* amorphous B0.5Si0.5O1.07N0.46 on Ge: dielectric-dependent PBE0 (remark: a learned potential made the glass; this method failed its lab check) calculated insulator band gap 7.592 eV